Simulation summary

r2SCAN run on InGaZnO4 in the amorphous state, Zn atom (bonded to 4 O; 2.94 Å from the defect) at interstitial H (charge -1; as a hydroxyl; nearest metals Zn at 2.3 Å, Ga at 2.3 Å, Ga at 2.5 Å, Ga at 2.6 Å and Zn at 2.9 Å) (remark: such values missed their lab check; a learned potential made the glass; it may ionize in a larger cell; metals trap two of the electrons, and in HSE06 such forms are almost never as stable as charge +1) finished: quadrupole coupling C_Q of ⁶⁷Zn = 14.5 MHz, field-gradient asymmetry η = 0.85